DFT results

## Rh₅V₃ (Amm2)
r2SCAN meta-GGA results
plasma frequency anisotropy ω_p,mid/ω_p,max along the principal axes: 0.88
solar absorptivity of a planar surface: 31 %
luminous transmittance in daylight (10 nm film): 8 %
plasmonic figure of merit −ε′/ε″ at 633 nm: 0.08
633 nm reflectivity: 70 %
633 nm reflectivity contrast between light polarizations: 2 points

## InCo₂Sc₆ (Immm)
r2SCAN meta-GGA results
plasma frequency anisotropy ω_p,mid/ω_p,max along the principal axes: 0.88
solar absorptivity of a planar surface: 44 %
luminous transmittance in daylight (10 nm film): 24 %
plasmonic figure of merit −ε′/ε″ at 633 nm: 0.03
633 nm reflectivity: 55 %
633 nm reflectivity contrast between light polarizations: 6 points